Calculated properties

Na3MoN3 (Cc); r²SCAN; bulk modulus B_0 58 GPa